Computed values

Task: estimate the HSE06 result for K2MgCrF6 (P4/mmm).
Answer: HSE06 band gap reduction on ferromagnetic spin alignment 0.97 eV and FM-state bandgap (HSE06) 2.92 eV

Q: What does HSE06 give for γ-Fe2SiO4 (Fd-3m)?
A: The HSE06 band gap reduction on ferromagnetic spin alignment is 0.62 eV and the FM-state bandgap (HSE06) is 2.59 eV.

Task: estimate the HSE06 result for monoclinic Ca₃Mn₂O₅ (C2/m).
Answer: HSE06 band gap reduction on ferromagnetic spin alignment 0.62 eV and FM-state bandgap (HSE06) 3.44 eV

Task: estimate the HSE06 result for alpha-NaFeO2 (R-3m).
Answer: HSE06 band gap reduction on ferromagnetic spin alignment 0.11 eV and FM-state bandgap (HSE06) 2.78 eV

Task: estimate the HSE06 result for gaspéite (NiCO₃).
Answer: HSE06 band gap reduction on ferromagnetic spin alignment 0.61 eV and FM-state bandgap (HSE06) 4.77 eV

Q: What does HSE06 give for Ba2MnScO5 (Pnma)?
A: The HSE06 band gap reduction on ferromagnetic spin alignment is 0.08 eV and the FM-state bandgap (HSE06) is 3.26 eV.

Task: estimate the HSE06 result for orthorhombic HgAlCrS₄ (Imma).
Answer: HSE06 band gap reduction on ferromagnetic spin alignment 0.47 eV and FM-state bandgap (HSE06) 1.57 eV

Task: estimate the HSE06 result for KMnF5 (Immm).
Answer: HSE06 band gap reduction on ferromagnetic spin alignment 0.79 eV and FM-state bandgap (HSE06) 3.11 eV

Q: What does HSE06 give for Rb2LiFeF6 (Fm-3m)?
A: The HSE06 band gap reduction on ferromagnetic spin alignment is 0.00 eV and the FM-state bandgap (HSE06) is 5.15 eV.

Task: estimate the HSE06 result for tetragonal Mg₄MnTe₄S (I4̄).
Answer: HSE06 band gap reduction on ferromagnetic spin alignment 0.29 eV and FM-state bandgap (HSE06) 2.93 eV

Q: What does HSE06 give for CrOF (Pca21)?
A: The HSE06 band gap reduction on ferromagnetic spin alignment is 0.85 eV and the FM-state bandgap (HSE06) is 3.24 eV.

Task: estimate the HSE06 result for tetragonal Rb₂CrF₄ (I4/mmm).
Answer: HSE06 band gap reduction on ferromagnetic spin alignment 0.44 eV and FM-state bandgap (HSE06) 2.66 eV

Q: What does HSE06 give for rhombohedral TlFe(SO₄)₂ (R3̄)?
A: The HSE06 band gap reduction on ferromagnetic spin alignment is 0.08 eV and the FM-state bandgap (HSE06) is 3.12 eV.

Task: estimate the HSE06 result for monoclinic CrF₂ (P2₁/c).
Answer: HSE06 band gap reduction on ferromagnetic spin alignment 0.16 eV and FM-state bandgap (HSE06) 3.73 eV

Task: estimate the HSE06 result for cubic K₂NaCrF₆ (Fm3̄m).
Answer: HSE06 band gap reduction on ferromagnetic spin alignment 0.08 eV and FM-state bandgap (HSE06) 5.90 eV

Task: estimate the HSE06 result for tetragonal Zn₃MnS₄ (I4̄2m).
Answer: HSE06 band gap reduction on ferromagnetic spin alignment 0.35 eV and FM-state bandgap (HSE06) 2.93 eV

Q: What does HSE06 give for NaMnF5 (P21)?
A: The HSE06 band gap reduction on ferromagnetic spin alignment is 0.43 eV and the FM-state bandgap (HSE06) is 4.60 eV.

Q: What does HSE06 give for monoclinic Na₂FeInO₄ (P2/m)?
A: The HSE06 band gap reduction on ferromagnetic spin alignment is 0.05 eV and the FM-state bandgap (HSE06) is 3.19 eV.

Q: What does HSE06 give for rhombohedral InCr₃S₆ (R3̄)?
A: The HSE06 band gap reduction on ferromagnetic spin alignment is 0.21 eV and the FM-state bandgap (HSE06) is 1.59 eV.

Task: estimate the HSE06 result for orthorhombic RbFeF₃ (Cmmm).
Answer: HSE06 band gap reduction on ferromagnetic spin alignment 0.74 eV and FM-state bandgap (HSE06) 3.37 eV

Task: estimate the HSE06 result for monoclinic CrIBr₂ (C2/m).
Answer: HSE06 band gap reduction on ferromagnetic spin alignment 0.24 eV and FM-state bandgap (HSE06) 2.32 eV

Task: estimate the HSE06 result for monoclinic SrCaMnAlO₅ (Cm).
Answer: HSE06 band gap reduction on ferromagnetic spin alignment 1.93 eV and FM-state bandgap (HSE06) 0.95 eV

Task: estimate the HSE06 result for Cs3MnBr5 (I4/mcm).
Answer: HSE06 band gap reduction on ferromagnetic spin alignment 0.14 eV and FM-state bandgap (HSE06) 4.94 eV

Task: estimate the HSE06 result for rhombohedral LiNiF₃ (R3c).
Answer: HSE06 band gap reduction on ferromagnetic spin alignment 0.39 eV and FM-state bandgap (HSE06) 5.97 eV